Calculated properties

formula & symmetry & case & theory & computed band gap [eV] \\
\hline
Au1 O2 & Cmcm & (001) biaxial strain, ε = +3% & r²SCAN+rVV10 & 0.00 \\
Al1 B7 N8 & Cm & at 4 GPa & r²SCAN+rVV10 & 2.14 \\